First-principles data

LDA run on Pb4Br4I3Cl (Cm) (remark: doubtful: it includes the strain energy of another functional's geometry) finished: mixing energy relative to PbBrI and PbBrCl in the P21/m structure = 18.38 meV atom⁻¹
rSCAN run on Pb4Br4ICl3 (Cm) (remark: doubtful: it includes the strain energy of another functional's geometry) finished: mixing energy relative to PbBrI and PbBrCl in the P21/m structure = 23.94 meV atom⁻¹